Computed values

| Crystal | Symmetry | Method | Result |
|---|---|---|---|
| CrCsLiO₄ | P2₁/c | r2SCAN | hull distance 0.0 meV per atom; cohesive energy per atom 4.61 eV per atom; theoretical density 3.47 g/cm³ |
| filled skutterudite As₁₂Os₄Th | - | HSE06 | calculated electronic band gap 0.71 eV |